DFT results

In2O3 (Ia-3) with Cl on 4.17% of the O sites (1.9×10²¹ cm⁻³), periodic array of neutral dopants, at the undoped r2SCAN lattice; r2SCAN (remark: the same calculation in HSE06 missed its lab check); SOC-induced change in the optical effective mass (undoped host, rigid-band approximation, same electron concentration) 0.0 %
CH3C(CH)CH3 adsorbed on the Ru (10-11) facet; r2SCAN+rVV10//rev-vdW-DF2 (remark: the same calculation in rev-vdW-DF2 missed its lab check); reaction energy of formation from gaseous CH4 and gaseous H2 2.14 eV
Ba-doped polar orthorhombic ZrO2 (Pca2₁) with Ba on 6.25% of cation sites and charge-compensating vacancies on 3.12% of O sites, Zr30Ba2O62 SQS (one configuration), (111) film, in-plane strain -2% biaxial, single domain, long axis labelled 1, polarization axis labelled 3 with its sense taken from the fluorite parent; r2SCAN+rVV10 (remark: not checked against measurements); elastic modulus C11 367 GPa; elastic modulus C22 299 GPa; elastic modulus C33 297 GPa; elastic modulus C23 87 GPa; elastic modulus C13 106 GPa; elastic modulus C12 137 GPa
H interstitial in amorphous InGaZnO4 (cooling rate 3 K/ps), 168-atom model no. 1; HSE06 + transition-state theory with r2SCAN prefactors (remark: a learned potential made the glass; the activation energy is too high, to judge by measurements; corrected for the glass's own relaxation); log10 D (cm²/s) at 100 °C, q = +1 -19.3; log10 D (cm²/s) at 200 °C, q = +1 -15.3; log10 D (cm²/s) at 300 °C, q = +1 -12.7; log10 D (cm²/s) at 400 °C, q = +1 -10.9
RP-structured Sr5Ti4O13, (001) film at -3% biaxial strain, space group Ccce, the ideal Ruddlesden-Popper cell's axes a ≤ b, single domain at 0 K and fixed strain; PBEsol (remark: the same calculation in r2SCAN+rVV10 missed its lab check); average total (electronic + ionic) dielectric constant 91.2; static out-of-plane permittivity 117; static dielectric constant along a 78.1; static εr along b 78.1; c-axis static dielectric constant 117
aqueous cleavage of the Si-Si bond of Si(OH)-Si at a corner of a ten-atom cage cut from silicon and capped with H, as on a (111) face (a cluster model of silicon) by water, competing direct path, no adduct formed, not the lowest path found, 3 extra explicit waters, pure water; ωB97M-V/SMD//B3LYP-D4 (remark: this method missed its lab check); activation free energy at 25 °C (largest rise from the reactants or any earlier minimum) 102.5 kJ/mol
the aqueous cleavage of the Si-Si bond of Si(SiH3)(OH)2-SiH3 (a cluster model of silicon) by HF, 3 further explicit waters, etchant at 1 mol/L, associative path; LC-ωPBE-D3(BJ)/SMD//B3LYP-D4 (remark: this method missed its lab check); Gibbs energy change ΔG for forming the prereaction complex from the separated reactants at 25 °C 20.2 kJ/mol; ΔG(separated reactants → TS1) for Si-F formation with 2 H transfers at 25 °C 56.5 kJ/mol; Gibbs energy of the addition intermediate at 25 °C measured from the isolated reactants 40.1 kJ/mol; Gibbs energy at 25 °C of the second activated complex (Si–Si bond scission and 2 hydrogen transfers) taking the separated reactants as zero 91.0 kJ/mol; Gibbs free energy of the product complex relative to the separated reactants at 25 °C -100.9 kJ/mol
In-Zn-O in the amorphous phase (In:Zn at. ratio 2:1), In atom (neighbours O at 2.12, 2.15, 2.19, 2.20 and 2.25 Å; nearest metal In at 3.17 Å; 4.87 Å from the defect) at an O vacancy (charge +1; the missing O was bonded to 3 In; nearest metals In at 1.9 Å, In at 2.1 Å, In at 2.2 Å, Zn at 3.5 Å and Zn at 3.6 Å); HSE06 on r2SCAN geometries (remark: not checked against measurements; a learned potential made the glass; the structure isn't a minimum in HSE06; it may ionize in a larger cell; this method's Ga and In couplings were 30 to 70% too small in two measured radicals; the isotropic part lacks core polarization; this form is never the stable one in HSE06); ¹¹⁵In hyperfine tensor average (Axx + Ayy + Azz)/3 89.5 MHz; ¹¹⁵In A-tensor principal value (smallest by absolute value) 87.7 MHz; ¹¹⁵In A-tensor principal value (middle by absolute value) 88.0 MHz; largest-magnitude principal value of the ¹¹⁵In hyperfine tensor 93.0 MHz
anatase (titanium dioxide), Ti vacancy (VTi), charge -3, spin 1/2, about C2v symmetry, nucleus: Ti with 6 O at 1.80 to 2.16 Å, 1.98 Å from the atom with the most spin, mean of 2 alike; HSE06 (remark: this charge is never the stable one); spin-up minus spin-down p occupation in the atom's PAW sphere -0.003 electrons; d-projected spin magnetization within the atom's PAW sphere -0.026 electrons
AlN(10-10), with one F on each top Al and one H on each top N, Cl atom (bonded to Hf; one of 4 alike) of intact adsorbed HfCl4, surface coverage 1.08 nm⁻²; r2SCAN ΔSCF on r2SCAN+rVV10 geometries (remark: its lab check passed, but had no case like this); EB(Cl 2p3/2) (adsorbate-free surface E_vac = 0, calibrated to one experimental line) 204.43 eV
the gas-phase dissociative ionization e⁻ + AlMe2(OMe) → AlMe2 + OCH3⁺ (rearranged) + 2 e⁻; r2SCAN-D4//ωB97X-D3(BJ) (remark: not checked against measurements); 0 K thermochemical limit for the reaction 12.16 eV
native cobalt oxide, modelled as wurtzite CoO(0001) with 5.7 bridging OH/nm², HfCl4 adsorbed, simulation cell cross-section 1.40 nm²; rev-vdW-DF2//r2SCAN+rVV10 (remark: not checked against measurements; includes a rearrangement of the surface; this method nearly closes the oxide's gap); E_ads of the molecule (negative = bound) -2.68 eV
vapor-phase SiCl2 insertion into a bond of HfCl4 producing Hf(SiCl3)Cl3; ωB97X-D3(BJ) (remark: the bond is only partly broken in the product); ΔS_rxn at 298 K and 1 bar -157.0 J/(mol K); zero-point energy correction to the reaction enthalpy 5.1 kJ/mol
the gas-phase dissociative ionization e⁻ + SnMe3I → SnMe3 + I⁺ + 2 e⁻; B2GP-PLYP-D3(BJ)//ωB97X-D3(BJ) (remark: not checked against measurements); 0 K thermochemical limit for the reaction 13.38 eV
the reaction AlH2(Cp)* → AlH(Cp)* + H* on Al/Co-terminated CoAl(110); rev-vdW-DF2; r(Al···H) of the scissile bond in the transition structure 2.48 angstrom; imaginary frequency of the transition state (magnitude, rigid slab) 351 cm⁻¹; transition-state net Bader charge of the adsorbate -0.68 e; ZPE correction to Ea,fwd -0.04 eV
ligand redistribution AlH(CH3)2(g) + SiH2Cl2(g) → AlH2(CH3)(g) + SiHCl2CH3(g); transition-state theory with Eckart tunneling on PBE0-D3(BJ)//ωB97X-D3(BJ) (remark: not checked against measurements); log₁₀ of the second-order rate constant (cm³ molecule⁻¹ s⁻¹) in the infinite-pressure limit at 100 °C -23.3; log₁₀ of the second-order rate constant (cm³ molecule⁻¹ s⁻¹) in the infinite-pressure limit at 200 °C -21.6; log₁₀ of the second-order rate constant (cm³ molecule⁻¹ s⁻¹) in the infinite-pressure limit at 300 °C -20.5; log₁₀ of the second-order rate constant (cm³ molecule⁻¹ s⁻¹) in the infinite-pressure limit at 400 °C -19.7